First-principles data

Q: What does r2SCAN+U give for Mn3Br5 in #11 (remark: the magnetic order is undecided)?
A: The magnetic moment per atom is 0.00 μB per atom.

Task: estimate the r2SCAN meta-GGA result for CrMnPt2 in P4/mmm.
Answer: magnetic moment per atom 0.18 μB per atom

Task: estimate the r2SCAN meta-GGA result for CaPbV2O6 in #107.
Answer: magnetic moment per atom 0.00 μB per atom

Task: estimate the r2SCAN meta-GGA result for SrIr3GaSi in #187.
Answer: magnetic moment per atom 0.00 μB per atom